DFT results

As dangling bond (backed by one As, one Ga and one In) with added F near the interface of Al2O3 on As-terminated In0.5Ga0.5As(001), In0.5Ga0.5As side of interface 2 with Al2O3 (lower In0.5Ga0.5As(001) face, As-terminated), distance 1.3 Å | DFT-r2SCAN (remark: one site in one model; a lower structure may be missing; the passivant doesn't stay bonded at the defect; the defect moves or rebonds away from this site; the same calculation in HSE06 missed its lab check) | transition level above valence band of In0.5Ga0.5As (-1/-2) 0.05 eV